First-principles data

ordered Hf0.5Ti0.5VSe4 (C2/m) was studied in HSE06+D3(BJ), where its largest spin moment on one atom equals 1.627 μB.
BaCuCoF6 (C2) was studied in r2SCAN meta-GGA, where its largest spin moment on one atom equals 2.712 μB.
The (0001) surface plane of NiGeO3 (R-3) (9.1 Å film) was studied in HISS, where its largest spin moment on one atom equals 1.769 μB.
The (100) surface of Sr2MnTeO6 (I4/m) (11.2 Å film) was studied in HSE06 hybrid DFT (remark: not the ground state), where its largest spin moment on one atom equals 3.428 μB.
Within r2SCAN+rVV10, the (10-10) surface plane of Rb2MnHgCl6 (R-3) (8.4 Å film) (remark: not the ground state) is found to have a largest spin moment on one atom of 4.473 μB.
Within r2SCAN+D3(BJ), Cl_O in Cs3MoO3F3 (R3) (1 in 9) (remark: doubtful: differences from other cells or methods may come from unequal k-meshes, smearings or other settings) is found to have a largest spin moment on one atom of 0.491 μB.
Within r2SCAN+SOC, CsNiC3N3S3 (P2_1/c) is found to have a largest spin moment on one atom of 1.592 μB and a largest orbital moment on one atom, in size of 0.078 μB.
GdSeO3Cl (Pnma) was studied in rMS-RPBEl, where its largest spin moment on one atom equals 6.812 μB.
Within TM, HgMnF6 (R-3) is found to have a largest spin moment on one atom of 2.686 μB.
Within r2SCAN+D4, v_P^{0} (site 1 of 4) in ordered AlP0.75As0.25 (Amm2) (32-atom cell) is found to have a largest spin moment on one atom of 0.069 μB.
InMnVF6 (P312) was studied in PBEsol+U, where its largest spin moment on one atom equals 4.671 μB.
The (11-20) surface plane of CrTiSiN (R3m) (7.2 Å film) was studied in r2SCAN meta-GGA (remark: doubtful), where its largest spin moment on one atom equals 2.795 μB.